DFT results

gaseous InCl(OH)2, name: chlorodihydroxoindium / ωB97M-V//ωB97X-D3(BJ) / O 2p AO contribution to the ionized MO (vertical ionization) 98 % / RMS radius of the orbital vacated by vertical ionization 1.9 Å
amorphous gallium-zinc oxide (1:5 Ga:Zn), Zn atom (bonded to 3 O; to 4 O without the defect; 2.53 Å from the defect) at an O vacancy (charge +2; the missing O was bonded to 1 Ga and 2 Zn; nearest metals Zn at 2.0 Å, Ga at 2.0 Å, Zn at 2.5 Å, Zn at 3.2 Å and Ga at 3.2 Å) / HSE06 on r2SCAN geometries (remark: such values missed their lab check; a learned potential made the glass) / C_Q (e²qQ/h) of ⁶⁷Zn 55.6 MHz
the reaction Mo(Cp)* → Mo* + (Cp)* on Mo(110) / rev-vdW-DF2 (remark: this method missed its lab check) / forward barrier E_a,fwd, referenced to the adsorbed reactant 0.15 eV
a-SiO2 slab with 4.1 surface OH per nm², reaction O-H* + RuCpEt(CO)2 → O-RuEt(CO)2* + CpH (RuCpEt(CO)2 = dicarbonyl(cyclopentadienyl)(ethyl)ruthenium) at a full inhibitor layer of (dimethylamino)trimethylsilane (bound by SiMe3(NMe2) + H* → SiC3H9* + C2H7N; 2.8 per nm²), 1.45 nm² periodic slab model / optB88-vdW//r2SCAN+rVV10 (remark: not checked against measurements; a higher saddle may lie on the way; an unconfirmed saddle; one patch of a glass that a learned potential made; the slab has a lower form) / energy of the transition state with respect to the separated reactants 2.43 eV / activation barrier from the adsorbed state 3.26 eV / inhibitor-induced shift in transition-state energy (inhibited minus uninhibited surface, each at its best site) 2.30 eV
low-density amorphous InGaZnO4 (5.24 g/cm³), O atom (bonded to 2 Ga and 1 Zn at 1.82 to 1.97 Å), defect-free, melt-quenched sample 2 / LAK on r2SCAN geometries (remark: such values missed their lab check; a learned potential made the glass) / NQCC C_Q for ¹⁷O 4.08 MHz
monoclinic zirconium oxide (#14), nearest-neighbor H_i–V_O pair, charge -2, spin 1/2, on the O site with 4 Zr at a mean 2.21 Å, about C1 symmetry, nucleus: Zr with 6 O at 2.08 to 2.27 Å, 3.44 Å from the atom with the most spin / HSE06 hybrid DFT (remark: hardly checked against measurements for such a metal; much of the isotropic part may be the PAW potential's error; the isotropic part is numerically unsure by about 3 MHz; the orbital term is left out, and may be large; the isotropic part lacks core polarization) / ⁹¹Zr principal hyperfine coupling constant of smallest magnitude -15.9 MHz / ⁹¹Zr principal hyperfine coupling constant of intermediate magnitude -24.0 MHz / ⁹¹Zr principal hyperfine coupling constant of largest magnitude -39.7 MHz
free pair of neutral argon and palladium atoms, lowest-energy state found, μ > 0 for Pd(δ+) polarity / scalar-relativistic r2SCAN / dipole at 1.2 Å internuclear separation 1.96 D / dipole at 1.3 Å internuclear separation 1.92 D / dipole at 1.4 Å internuclear separation 1.76 D / dipole at 1.5 Å internuclear separation 1.51 D / dipole at 1.6 Å internuclear separation 1.23 D / dipole at 1.8 Å internuclear separation 0.66 D
the aqueous conversion of [Ce(C2H4NO2)2(H2O)5]⁺ (tricapped trigonal prismatic, doublet, ligand bound by 2 amine N and 2 carboxyl O) to [Ce(C2H4NO2)2(H2O)6]⁺ (capped square antiprismatic, doublet, ligand bound by 1 amine N and 2 carboxyl O), balanced by liquid water; ligand, in any protonation state: glycinate / ωB97M-V/SMD//B3LYP-D4 with no outer waters (remark: not checked against measurements) / Gibbs energy change under standard-state conditions at 25 °C 9.1 kJ mol⁻¹
molybdenum disilicide (MoSi2) (#139), (111)-oriented surface, crystal structure C11b, slab thickness 16.3 Å, surface cell 1×1 (relaxed), layer spacing at the cut 0.37 Å, termination Si (both sides) / r2SCAN meta-GGA / vacuum work function 4.5 eV; vs experiment: MoSi2 (I4/mmm): work function 4.5 eV (approximate mid-value of reported values)
Ba2Cu3P4 (#72), r²SCAN meta-GGA geometry, axes labelled b, a, c from longest to shortest / HSE06 hybrid DFT / average Fermi velocity 5.75 ×10⁵ m/s
amorphous-phase LaAlO3, reaction La-O + H2O → La-OH + H-O of one molecule with one La-O bond, at one 2.5 Å bond picked for a low transition state, with the attacked La bonded to 6 O, and the leaving O to 1 Al and 3 La at angles of 91°, 111° and 141° to the bond, with the molecule beside it, before it reacts / r2SCAN+rVV10 (remark: a learned potential made the glass; other bonds change too) / partial charge of the attacked lanthanum from Bader analysis 2.17 e / q_Bader(leaving O) -1.52 e / QTAIM charge of the molecule's O atom -1.37 e / atoms-in-molecules (AIM) net charge of the transferred hydrogen 0.65 e
gaseous c-C4H7F⁺, doublet, cation of: fluorocyclobutane / ωB97X-D3(BJ) / energy of zero-point vibrations 2.744 eV
the reaction SiH2I2* → SiH2I* + I* on Si-terminated C49-TiSi2(021) (axes a < c < b) / rev-vdW-DF2 (remark: this method missed its lab check; it probably has a faster way to split; the saddle is mainly another motion than the bond's breaking; further bonds break past the saddle) / forward barrier E_a,fwd, referenced to the adsorbed reactant 0.03 eV / transition-state energy referenced to the vapor-phase reactant -0.46 eV
gaseous PhPO3H2⁺, doublet, cation of: phenylphosphonic acid / ωB97X-D3(BJ) / shortest P–O bond distance 1.457 Å / longest P-O bond 1.587 Å / internuclear distance of the O–H bond 0.970 Å / internuclear distance of the P–C bond 1.819 Å / C-C bond length (min.) 1.375 Å / length of the longest carbon–carbon bond 1.445 Å
bare Ir(111), C atom (in C14H17Ru; bonded to 3 H and C; 4.9 Å above the adsorbate-free surface's top heavy atom) of reacted Ru(EtCp)2 (split into C14H17Ru (on Ir) and H (on Ir)), coverage 0.98 per nm² / r2SCAN on r2SCAN+rVV10 geometries (remark: other products may be lower; the hole is probably overscreened in this small cell; a charge-transfer final state, so the main line may lie higher) / QTAIM charge of C in the presence of the core hole, including the hole's charge -1.11 e / Bader electron gain ΔN of the adsorbate in response to core ionization (overestimates the transferred charge) 0.74
silicon (Si) (#227), substitutional Pt on the Si site at the interstitial-type Frank partial dislocation, Burgers vector 1/3⟨111⟩, line along ⟨110⟩, fault plane (111), core structure: 5/7 ring, with every atom fourfold, one defect per 15.4 Å of line / HSE06 on r2SCAN geometries (remark: not checked against measurements) / most stable charge state at the dislocation core with the Fermi level at mid-gap 0.00 e / ground-state charge of the defect in bulk material away from the dislocation, E_F at the middle of the band gap 0.00 e / charge transition level ε(0/-1) at the dislocation core, relative to the bulk VBM 0.62 eV / Fermi level above the bulk VBM at which the defect in the bulk changes between charge states +2 and +1 0.07 eV / Fermi level above the bulk VBM at which the defect in the bulk changes between charge states +1 and 0 0.35 eV / Fermi level above the bulk VBM at which the defect in the bulk changes between charge states 0 and -1 0.88 eV
reaction [SnF(H2O)3]⁺(aq) ⇌ [SnF(OH)(H2O)2](aq) + H⁺(aq) / r2SCAN-D4/SMD//B3LYP-D4 with 12 explicit outer waters (remark: the same calculation in ωB97M-V/SMD missed its lab check; the method's mean absolute error on like measurements is 2.6 log units) / acidity constant pK_a at 25 °C 4.0
gaseous IrMeCl, name: chloro(methyl)iridium / PBE0-D3(BJ)//ωB97X-D3(BJ) (remark: not checked against measurements; a ground state's spin is unsure) / IP_ad 8.53 eV / VEA 1.63 eV / anion vertical detachment energy (after anion rearrangement) 2.62 eV
rutile TiO2 with 1 C for Ti in 8 formula units, stress-free, space group Cm, the ideal rutile cell's axes a ≤ b, single domain at 0 K and fixed strain / r2SCAN+rVV10 with PBEsol's Born charges and ε∞ (remark: this method missed its lab check; the cell is polar, so this may be a frozen ferroelectric's response; undoped rutile TiO2 comes out much too soft) / average static dielectric constant 75.0 / static dielectric constant along a 65.2 / static permittivity ε_b 66.6 / static permittivity parallel to the c axis 93.3
baddeleyite-type hafnium dioxide, nearest-neighbor F_O–F_O pair, charge state -2, at the O site coordinated by 3 Hf at 2.04–2.14 Å / r2SCAN meta-GGA (remark: such values missed their lab check) / initial-state ΔE_B(O 1s), defective minus perfect crystal, for a single atom 3.7 Å from the defect centre (lower signed value of 2 site types there) -0.45 eV / initial-state O 1s core-level binding energy shift relative to the pristine crystal for an atom 3.7 Å from the defect center (higher value of 2 inequivalent site types at that distance) -0.36 eV / O 1s binding energy shift relative to defect-free bulk in the initial-state approximation (single atom 3.9 Å from the defect centre) -0.32 eV / O 1s binding energy shift relative to defect-free bulk in the initial-state approximation (single atom 4.0 Å from the defect centre) -0.49 eV / O 1s binding energy shift relative to defect-free bulk in the initial-state approximation (single atom 4.1 Å from the defect centre) -0.29 eV / O 1s binding energy shift relative to defect-free bulk in the initial-state approximation (single atom 4.6 Å from the defect centre) -0.53 eV
Al2Sc (#227), Al_i / RPBE + dilute-defect thermodynamics (remark: not checked against measurements; a host atom left its site as it relaxed) / low-temperature effective formation energy at exact stoichiometry 3.51 eV
NiCl2 surface with (10-14) orientation, reaction Ni* + 2 Cl* + 2 H2(g) → Ni vacancy + NiH2(g) + 2 HCl(g) at a top Ni atom (originally bonded to 5 Cl), in-plane supercell area: 1.44 nm2 / HSE06-D3(BJ)//r2SCAN+rVV10 (remark: r2SCAN+rVV10 missed its lab check on which materials etch; another spin state is close in energy) / overall ΔE per removed atom 6.17 eV
the reaction NiCp(NO)(g) + Si2H6(g) → NiSi2(s) + 1/3 CpH(g) + 2/3 C2H2(g) + HCN(g) + CO(g) + 10/3 H2(g) / RPBE//rev-vdW-DF2 (remark: this method missed its lab check, putting depositions too far uphill) / reaction energy (electronic) 0.44 eV / ΔG_rxn (200 °C, each gas at 1 bar) -2.60 eV / ΔG_rxn (300 °C, each gas at 1 bar) -3.15 eV / ΔG_rxn (400 °C, each gas at 1 bar) -3.72 eV
amorphous indium-zinc oxide (1:2 In:Zn), O atom (bonded to 1 In and 2 Zn; to 2 In and 2 Zn without the defect; 3.82 Å from the defect) at an O vacancy holding two H (charge +2; as one H on metal and a hydroxyl; the missing O was bonded to 2 In and 2 Zn; nearest metals Zn at 2.0 Å, In at 2.1 Å, In at 2.6 Å, Zn at 3.0 Å and Zn at 3.0 Å) / r2SCAN meta-GGA (remark: not checked against measurements; a learned potential made the glass; without the cell's charged background, about 0.2 eV higher per unit of positive charge; with the core hole its sign may differ) / O 1s binding energy shift without final-state effects, relative to the O average in the defect-free film 0.23 eV / defect-induced initial-state shift in the O 1s binding energy of the same atom -0.13 eV
hexagonal-phase La2O3(0001) hydroxylated to 10.0 OH groups/nm², reaction OH* + BuSH → SBu* + H2O (BuSH = butanethiol), 1.20 nm² periodic slab, gas held at 10 Pa / transition-state theory on rev-vdW-DF2//r2SCAN+rVV10 (remark: this method missed its lab check on sticking probabilities; an upper limit; includes a rearrangement of the surface; no saddle was found; the slab has a lower form; the surface has many forms, and lower ones may exist) / log10 of the net rate per site in s⁻¹ at 150 °C, for this reaction in the absence of competing ones 4.1 / log10 of the net rate per site in s⁻¹ at 250 °C, for this reaction in the absence of competing ones 3.8 / log10 of the net rate per site in s⁻¹ at 350 °C, for this reaction in the absence of competing ones 3.6 / log10 of the net rate per site in s⁻¹ at 450 °C, for this reaction in the absence of competing ones 3.5
splitting of surface-bound NH3 into surface-bound NH2 and H on the ruthenium (0001) surface already carrying 1.3 ethylcyclopentadienyl ligands per square nanometer, periodic surface cell of 1.59 square nanometres / harmonic transition-state theory on RPBE//rev-vdW-DF2 (remark: any barrier to entering the layer is left out) / log10 of the reactive uptake coefficient at 300 °C, excluding site blocking by the layer -10.2
gas-phase DEA reaction C2F5CH2OH + e⁻ → CF3CF2CH2O⁻ + H, parent molecule: 2,2,3,3,3-pentafluoro-1-propanol / ωB97M-V//ωB97X-D3(BJ) (remark: not checked against measurements) / thermochemical reaction threshold ΔE(0 K) 1.86 eV
W5Si3 (I4/mcm), off-center O on W's site, the 16k W site / PBEsol + defect scattering theory (remark: not checked against measurements; spin-orbit coupling would change it) / isotropic average of the dilute-limit defect resistivity per at.% 53.7 μΩ cm per at.%
In2O3 with an amorphous structure, O atom (neighbours In at 2.16 Å (which has 5 O), In at 2.16 Å (5 O), In at 2.23 Å (5 O), In at 2.28 Å (5 O); 2.29 Å from the defect) at an O vacancy (charge +2; the missing O was bonded to 4 In; nearest metals In at 2.2 Å, In at 2.4 Å, In at 2.4 Å, In at 2.7 Å and In at 4.0 Å) / LAK with a full core hole on r2SCAN geometries (remark: such values missed their lab check; a learned potential made the glass) / change in oxygen K-edge X-ray absorption onset energy from that of the same atom without the defect 0.11 eV / O K-edge absorption centroid shift relative to the same atom without the defect -0.29 eV
In-Ga-Zn oxide (amorphous, 5:1:6 metal atomic ratio), O atom (neighbours Zn at 1.96 Å (which has 4 O), In at 2.02 Å (4 O), In at 2.12 Å (5 O)), melt-quench model no. 3, without defects, 1 eV smearing, energy calibration from the experimental ZnO peak position / r2SCAN with half a core hole (remark: not checked against measurements; a learned potential made the glass) / peak absorption cross section at the oxygen K edge (1st peak out of 5) 1.06 Mb / O K-edge XAS intensity at the top of peak 2 of 5 (as a cross section) 0.66 Mb / absolute height of the 3rd of 5 oxygen K-edge absorption peaks 0.73 Mb / peak absorption cross section σ_peak at the oxygen K edge (4th peak out of 5) 0.81 Mb / peak absorption cross section σ_peak at the oxygen K edge (5th peak out of 5) 0.50 Mb
amorphous In-Zn oxide (In:Zn = 2:1), O atom (bonded to 2 In and 2 Zn; 3.99 Å from the defect) at an O vacancy (charge +2; the missing O was bonded to 3 In and 1 Zn; nearest metals Zn at 1.9 Å, In at 2.3 Å, In at 2.6 Å, In at 2.7 Å and In at 3.2 Å) / LAK on r2SCAN geometries (remark: such values missed their lab check; a learned potential made the glass) / NQCC C_Q for ¹⁷O -2.12 MHz
free pair of neutral beryllium and sodium atoms, lowest electronic state found, classical scattering, repulsive part of the potential, vs. center-of-mass energy / scalar-relativistic LDA (remark: not checked against measurements) / momentum-transport cross section for collisions at 100 eV 1.33 Å² / momentum-transport cross section for collisions at 300 eV 0.650 Å² / momentum-transport cross section for collisions at 1000 eV 0.220 Å² / momentum-transport cross section for collisions at 3000 eV 0.0693 Å²